At the r2SCAN meta-GGA level, Al at the In position (site 1 of 2) in In3Pt12Mn (P4/mmm, No. 123) (substitution level 1/6) shows a N(E) within ~0.4 eV of E_F of 0.657 states/eV per atom, a spin polarization around the Fermi energy of 8.74 %, a total spin magnetic moment of the cell of 8.944 Bohr magnetons and a maximum local spin moment of 4.141 Bohr magnetons. According to mTASK, a neutral Pt antisite on the Ge site in PtGeTe (Pca21, No. 29) (supercell of 24 atoms) has a computed HOMO-LUMO energy gap ΔE_HL of 0.000 eV.